Computed values

compound; symmetry; method; electron mass (in the ab plane) [m_e]; electron mass (along c) [m_e]
Cs3Sb2Br3Cl6; P-3m1, trigonal; r2SCAN+rVV10; 1.0; 0.60